Computed values

According to MS2, LiTaOsPb (space group F-43m) has a V/N of 16.1 Å³/atom. At the r²SCAN level, V4NiGa (space group Cmmm) shows a V/N of 13.0 Å³/atom. At the DFT-LDA level, CuPt-ordered Ga0.5Al0.5As (at a pressure of 0.5 GPa) shows a V/N of 22.1 Å³/atom. According to PET-OMat-S (machine-learned potential), Ba3P2O2Se6 (space group P-3m1) (biaxial ε_∥ = -0.75%, (0001) plane) has a V/N of 28.6 Å³/atom. At the r2SCAN0 level, K4Na2AsSb (space group P-6m2) shows a V/N of 34.7 Å³/atom. According to GGA-PBEsol, Sr4SbTe2Cl (space group I4/mmm) has a V/N of 34.8 Å³/atom. At the MACE-MPA-0 (machine-learned potential) level, LiBaScAs2 (space group I-4m2) shows a V/N of 25.2 Å³/atom. At the optB86b-vdW level, Sc2Si (space group P-62m) shows a V/N of 19.9 Å³/atom.